Simulation summary

HfK₄Te₄ (space group Pnma, #62) / r2SCAN+rVV10 with independent particles and HSE06's gap, at 589 nm / double refraction at 589 nm (if that is longer than the direct-gap wavelength) 0.021 / refractive index at 589 nm (for photon energies below the direct gap) 2.26
Te₂Se (space group P3m1, #156) / r2SCAN with independent particles and optB86b-vdW's gap, where absorption reaches 1 per μm / photon energy at α = 1 × 10⁴ cm⁻¹ 0.30 eV